{"formula": "AgCu2GaTe4", "sg": "I-42m", "xc": "MACE-MPA-0 (machine-learned potential)", "E_f [eV/atom]": -0.18}
{"formula": "IrRhGe4", "sg": "P4/mmm", "xc": "HSE06", "remark": "doubtful: it includes the strain energy of another functional's geometry", "E_f [eV/atom]": -0.36}
{"formula": "Ga3BN2As2", "sg": "Pm", "xc": "PBEsol", "E_f [eV/atom]": -0.24}
{"formula": "ZrMo2Se8", "sg": "P-3m1", "xc": "HSE06+D3(BJ)", "E_f [eV/atom]": -0.24}